β-Si3N4(0001) surface terminated with 6.0 OH nm⁻² and 6.0 NH nm⁻², reaction N-H* + Ru(C6H6)(chd) → N-Ru(C6H6)(chd·H)* (Ru(C6H6)(chd) = (benzene)(1,3-cyclohexadiene)ruthenium), 1.50 nm² surface unit cell, gas-phase pressure of 10 Pa by transition-state theory on optB88-vdW//r2SCAN+rVV10 (remark: r2SCAN+rVV10 missed its lab check on sticking probabilities; a higher saddle may lie on the way; a lower path may exist; a spin crossing wasn't calculated; other bonds change too; the path runs on past a lower product; the product can fall back, so it assumes a further step that takes 1 s; the saddle may be that of another motion; the slab has a lower form; with estimated vibrations) -> log10 of the net rate per site in s⁻¹ at 150 °C, ignoring competing reactions -41.7, log10 of the net rate per site in s⁻¹ at 250 °C, ignoring competing reactions -36.5, log10 of the net rate per site in s⁻¹ at 350 °C, ignoring competing reactions -33.0, log10 of the net rate per site in s⁻¹ at 450 °C, ignoring competing reactions -30.4
amorphous SiO2 with 4.1 OH per nm², bis(ethylcyclopentadienyl)manganese adsorbed, 1.45 nm² cell by r2SCAN+rVV10 (remark: includes a change of spin, on which the methods differ by about 1 eV; one patch of a glass that a learned potential made; the slab has a lower form) -> change in the cell's dipole moment on adsorption (positive if its positive end points outward) -0.03 e Å, zero-point energy (ZPE) contribution to the adsorption energy 0.12 eV, harmonic adsorption entropy at 250 °C and 1 bar -263 J/(mol K)
bare a-HfO2, reaction Mo(CO)6 → Mo(CO)5* + CO, slab cell with a surface area of 1.19 nm² by HSE06-D3(BJ)//r2SCAN+rVV10 (remark: not checked against measurements; one patch of a glass that a learned potential made) -> E(adsorbed products) − E(separated reactants) -0.87 eV, reaction energy including product desorption, relative to the separated reactants -0.57 eV, by-product desorption energy 0.30 eV
wurtzite CoO(0001) with 5.7 bridging OH per nm² (a model of cobalt's native oxide), carrying the product of Ru(tmm)(CO)3 → C7H5O3Ru* + H* (by C-H scission, and then H2O leaves to the gas, taking the surface's OH with it), H2 adsorbed, slab cell with a surface area of 1.40 nm² by r2SCAN+rVV10 (remark: the precursor's own reaction is doubtful) -> change in the cell's dipole moment on adsorption (positive if its positive end points outward) 0.33 e Å, zero-point energy (ZPE) contribution to the adsorption energy 0.06 eV, harmonic adsorption entropy at 250 °C and 1 bar -78 J/(mol K)
clean Ru(0001), tetrakis(dimethylamido)hafnium adsorbed on a full inhibitor layer of 1,3-diisopropylimidazol-2-ylidene (bound by IiPr → C9H15N2* + ½ H2; 1.9 per nm²), slab cell with a surface area of 1.57 nm² by r2SCAN+rVV10 -> shortest H···H distance between the molecule and an inhibitor 2.19 Å, vertical position of the precursor's Hf atom relative to the topmost non-hydrogen atom of the unperturbed layer, positive above 2.9 Å, Bader charge of the adsorbate 0.01 e
clean Pt(111), reaction C6H17N2Si* + H2O → SiMe2(NMe2)2 + OH* at a full inhibitor layer of bis(dimethylamino)dimethylsilane (bound by SiMe2(NMe2)2 → SiC6H17N2* + ½ H2; 1.2 per nm²), 1.67 nm² surface unit cell, gas-phase pressure of 10 Pa by transition-state theory on r2SCAN+rVV10 (remark: this method missed its lab check on layers' densities and losses) -> Arrhenius E_a of the reaction from the adsorbed state at 250 °C 1.61 eV, log10(A / s⁻¹) for the reaction from the adsorbed state at 250 °C 11.1, common logarithm of the forward reaction rate coefficient (per second, from the adsorbed state) at 250 °C -4.4, log10(k_rev/s⁻¹) at 250 °C 5.3, Arrhenius activation energy for desorption of the gaseous product at 250 °C 1.60 eV, log10 of the prefactor of desorption of the gaseous product in s⁻¹ at 250 °C 21.3
pristine (100) surface of TiN, tricarbonyl(trimethylenemethane)ruthenium adsorbed on a full inhibitor layer of dichlorodimethylsilane (bound by SiMe2Cl2 → SiC2H6Cl* + Cl*; 1.7 per nm²), slab cell with a surface area of 1.78 nm² by r2SCAN+rVV10 (remark: its electronic state is in doubt) -> minimum O(molecule)–Ti(surface) distance 2.26 Å, vertical position of the precursor's Ru atom relative to the topmost non-hydrogen atom of the unperturbed layer, positive above 2.0 Å, Bader charge of the adsorbate -0.04 e
clean Mo(110), MoO2Cl2 adsorbed on a full inhibitor layer of pinacolborane (bound by HBpin → BC6H12O2* + ½ H2; 2.6 per nm²), 1.54 nm² surface unit cell, gas-phase pressure of 10 Pa by transition-state theory on rev-vdW-DF2//r2SCAN+rVV10 (remark: not checked against measurements; its electronic state is in doubt; the adsorbed precursor is ionized, so this holds only at about one per cell; with estimated vibrations) -> log₁₀ of the equilibrium fractional surface coverage of the undissociated molecule at 400 °C, reactions excluded -6.5